Computed values

transition-state theory on r²SCAN+rVV10 run on Mo(110)-(2×1)-O (0.5 ML, threefold hollow sites), HfCl4 adsorbed on a full inhibitor layer of butanethiol (bound by BuSH → C4H9S* + ½ H2; 5.0 per nm²), lateral cell area 1.82 nm², under 10 Pa of gas (remark: not checked against measurements; with estimated vibrations) finished: log10 of the equilibrium fractional coverage by the intact molecule, ignoring reactions (250 °C) = -8.6